Computed values

Q: What does r2SCAN+U give for CrVO3 (R3c)?
A: The strain at the best match to SrTiO3(111) that keeps its symmetry is 4 %.